Calculated properties

When InAlGaN3 (space group Cm) is calculated with PBEsol+D3 (remark: doubtful), the harmonic mean of the directional hole effective masses is 0.432 m₀.

When TiSiO4 (space group Cmmm) is calculated with PBEsol+U, the harmonic mean of the directional hole effective masses is 1.687 m₀, the modulus of rigidity (Hill average) is 149.7 GPa and the Hill-averaged Young's modulus is 376.1 GPa.

When KSrLaWO6 (space group F-43m) is calculated with r²SCAN (remark: doubtful), the harmonic mean of the directional hole effective masses is 2.136 m₀.

When Cu2GaAlTe4 (space group I-4) is calculated with WC, the harmonic mean of the directional hole effective masses is 0.161 m₀.

When Ga2S3 (space group R-3c) is calculated with PBEsol, the harmonic mean of the directional hole effective masses is 0.550 m₀.

We ran PBEsol on Mg2Pd3O8 (space group P6_3mc) (+2.25% shear strain between [1-100] and [0001]) (remark: doubtful: the k-points may have missed a band edge, or a crossing of bands) and found that its harmonic mean of the directional hole effective masses is 4.076 m₀.

We ran LDA on BaSrZr2O6 (space group Pmm2) (+1.2% uniaxial strain along [001]) (remark: doubtful) and found that its harmonic mean of the directional hole effective masses is 1.643 m₀.

We ran SCAN on beta-quartz SiO2 (+1.5% biaxial strain in the (10-10) plane, other dimensions held) (remark: doubtful) and found that its harmonic mean of the directional hole effective masses is 2.758 m₀.

We ran PBEsol on Sc3Al2N5 (space group Immm) (-0.5% biaxial strain in the (001) plane) and found that its harmonic mean of the directional hole effective masses is 0.395 m₀, its E_strained − E_unstrained is 0.904 meV atom⁻¹ and its mean in-plane normal stress in the tension-positive convention is -2.625 GPa.

When 3R-InAgO2 is calculated with r²SCAN (remark: doubtful), the harmonic mean of the directional hole effective masses is 1.200 m₀.

We ran PBEsol on a two-dimensional structure of LiBiBr4 (remark: doubtful) and found that its harmonic mean of the directional hole effective masses is 1.075 m₀.

When In2AlN3 (space group I-4m2) is calculated with PBE, the harmonic mean of the directional hole effective masses is 0.165 m₀, the modulus of rigidity (Hill average) is 67.73 GPa, the Hill-averaged Young's modulus is 175.5 GPa, the elastic constant C11 is 257.4 GPa and the elastic constant C12 is 54.25 GPa.

When Pb2TiSnO6 (space group P4/mmm) is calculated with PBEsol, the harmonic mean of the directional hole effective masses is 0.464 m₀.

We ran LDA on anatase TiO2 and found that its harmonic mean of the directional hole effective masses is 1.366 m₀. Experiment gives it a hole mass of 0.8 m_e (anatase).

When HgZnS2 (space group Cm) (+1.6% biaxial strain in the (001) plane, other dimensions held) is calculated with PBEsol, the harmonic mean of the directional hole effective masses is 0.142 m₀.

We ran LAK on Ga3PAs2 (space group I-4m2) (on the lattice of Al3PAs2) and found that its harmonic mean of the directional hole effective masses is 0.179 m₀.